Calculated properties

an adlayer of CHC on Si-terminated CoSi2(111) (1.12 nm² cell) was studied in rev-vdW-DF2 (remark: not checked against measurements), where its adsorbate formation energy averaged over the layer, 0.9 nm⁻², with chemical potentials set by CH4(g) and H2(g) equals 3.26 eV, its adsorbate formation energy averaged over the layer, 2.7 nm⁻², with chemical potentials set by CH4(g) and H2(g) equals 3.27 eV, its adsorbate formation energy averaged over the layer, 3.6 nm⁻², with chemical potentials set by CH4(g) and H2(g) equals 3.29 eV, its adsorbate formation energy averaged over the layer, 4.5 nm⁻², with chemical potentials set by CH4(g) and H2(g) equals 3.39 eV, its adsorbate formation energy averaged over the layer, 5.4 nm⁻², with chemical potentials set by CH4(g) and H2(g) equals 3.51 eV and its adsorbate formation energy averaged over the layer, 6.3 nm⁻², with chemical potentials set by CH4(g) and H2(g) equals 3.57 eV.